{"formula": "ZrTiV2N4", "sg": "R3m, no. 160", "xc": "PBEsol", "energy of formation [eV per atom]": -1.49}